Bi9Zn2Br9 [P321, #150] was studied in DFT (r2SCAN), where its formation enthalpy equals -0.51 eV/atom.

Within DFT (r2SCAN), Ni2RhPt2 [P4mm, #99] is found to have a formation enthalpy of -0.09 eV/atom.

CsSi2(NH)(NH2)N2 [P2_1, #4] was studied in r2SCAN+rVV10, where its formation enthalpy equals -0.83 eV/atom.

Within DFT (r2SCAN), LiPtIn2 [Fm-3m] is found to have a formation enthalpy of -0.59 eV/atom.

Within DFT-PBE, KPt [P6_3/mmc, #194] is found to have a formation enthalpy of -0.02 eV/atom.

CsNi4S4 [R-3m] was studied in DFT-PBE, where its formation enthalpy equals -0.54 eV/atom.

MgOs [P4/nmm] was studied in DFT-PBE, where its formation enthalpy equals 0.06 eV/atom.

Ca2P2S6 [P2_1/c, #14] was studied in DFT (r2SCAN), where its formation enthalpy equals -1.25 eV/atom.

Within DFT (r2SCAN), CaNi4In [F-43m, #216] is found to have a formation enthalpy of -0.17 eV/atom.

Within DFT (r2SCAN), KWO3 [Pm-3m, #221] is found to have a formation enthalpy of -2.33 eV/atom.

Within DFT (r2SCAN), Cs2Pt3Tl5 [R-3m] (no spin) is found to have a formation enthalpy of -0.24 eV/atom.

Within DFT (r2SCAN), YPt [Pm-3m, #221] is found to have a formation enthalpy of -1.27 eV/atom. Measurements on YPt (phase not stated) find a formation enthalpy of -208 kJ/mol (298 K, high temperature calorimetry).